Simulation summary

DFT-PBE gives Mg₄As₂S [P4/mmm] a cell length a of 5.421 Å, a c-axis lattice parameter of 5.290 Å, a crystallographic density Dx of 2.981 g/cc and an avg. NN distance rNN of 2.655 Å.
DFT-PBEsol predicts that CdCaGeP₂ [P6₃mc] has a cell length a of 3.957 Å, a c-axis lattice parameter of 16.71 Å, a crystallographic density Dx of 4.208 g/cc, an avg. NN distance rNN of 2.570 Å, a shortest Cd nearest-neighbour distance of 2.510 Å and a d_max from Cd to its first coordination shell of 2.647 Å.
DFT-PBEsol predicts that ordered HgSe₀.₂₅Te₀.₇₅ [R3m] (-4.5% (0001) biaxial strain) has a cell length a of 4.343 Å, a c-axis lattice parameter of 46.25 Å, a crystallographic density Dx of 8.335 g/cc, an avg. NN distance rNN of 2.719 Å, a shortest Se nearest-neighbour distance of 2.620 Å and a d_max from Se to its first coordination shell of 2.670 Å.
DFT-PBEsol predicts that AlCoMnNb [F4̄3m] has a cell length a of 5.880 Å, a crystallographic density Dx of 7.636 g/cc and an avg. NN distance rNN of 2.546 Å.
DFT-PBEsol gives Sn₂Sc₂O₇ [Fd3̄m] (at a pressure of 12 GPa) a cell length a of 9.893 Å, a crystallographic density Dx of 6.028 g/cc, an avg. NN distance rNN of 2.043 Å, a shortest O nearest-neighbour distance of 2.005 Å, a d_max from O to its first coordination shell of 2.142 Å and a relative change in volume ΔV/V0 of -5.553 %.
DFT-PBE predicts that BiNbLi₂O₆ [R3] has a cell length a of 5.404 Å, a c-axis lattice parameter of 14.59 Å, a crystallographic density Dx of 5.558 g/cc and an avg. NN distance rNN of 2.031 Å.
DFT-r2SCAN predicts that Os₂Zr [P6₃/mmc] (at a pressure of 4.5 GPa) has a cell length a of 5.174 Å, a c-axis lattice parameter of 8.533 Å, a crystallographic density Dx of 15.83 g/cc, an avg. NN distance rNN of 2.695 Å, a shortest Os nearest-neighbour distance of 2.497 Å and a d_max from Os to its first coordination shell of 3.065 Å. As measured, Os2Zr (MgZn2 type (C14), P63/mmc) at ambient pressure has a = 5.189, c = 8.526 Å.
rev-vdW-DF2 gives PdSeS [Pca2₁] (+1.6% (001) biaxial strain) a cell length a of 5.864 Å, a b-axis lattice constant of 5.767 Å, a crystallographic density Dx of 6.058 g/cc, an avg. NN distance rNN of 2.307 Å, a shortest Se nearest-neighbour distance of 2.269 Å and a d_max from Se to its first coordination shell of 2.497 Å.